Formula	Space group	Functional	Compression modulus [GPa]
Co8Fe3Cr	Cm	MEAM (force field)	207
TaWAs3	C2/m	PET-OMat-S (machine-learned potential)	122
Ga2IrO6	Pnnm	MACE-MPA-0 (machine-learned potential)	97
Zn3Se2Te	Cc	Stillinger-Weber (force field)	74
Sn2Pd4Ca	I4/mcm	PBEsol	120
Ge5Si	P31m	PBEsol	72
SnIrCa	P4/nmm	MACE-MPA-0 (machine-learned potential)	49
ordered BaTa0.5Nb0.5O3	Fm-3m	PBEsol	186
NiPtCo3Fe5	P4mm	PBEsol	219
CoFe2Mn	Pmm2	PBEsol	220
MoYRa2O6	Fm-3m	PBEsol	149
GaPt2Mg4Ge	P-6m2	SevenNet-0 (machine-learned potential)	92